Computed values

## α-cristobalite SiO2(101) with 4.9 single silanols per nm², band of the symmetric C-H stretch of CH3 bonded to O (2 modes per cell) at the reacting site after the step O-H* + Si(nPr)(OMe)3 → O-Si(nPr)(OMe)2* + MeOH, 1.6 nm² cell
DFT (PBEsol) results
remark: not checked against measurements; the product may have lower forms; rough, from few k-points
infrared intensity (per cell, summed over both in-plane directions): 69 km/mol